Compound & Case & Theory & Remark & Result \\
\hline
an O vacancy with added N near the interface of amorphous SiO2 on amorphous InGaZnO4 (model 2) & 2.3 Å into the amorphous InGaZnO4 from interface 1 & DFT-HSE06 & one site in one model; this method missed its lab check & isotropic 14N hyperfine parameter at the most spin-polarized atom in charge state +3 23.4 MHz \\
substitutional N on an O site with added H near the amorphous Al2O3/amorphous InGaZnO4 interface & 2.7 Å deep in a-InGaZnO4, measured from interface 2 & DFT-HSE06 & one site in one model; this method missed its lab check & isotropic 14N hyperfine parameter at the most spin-polarized atom in charge state +1 28.2 MHz \\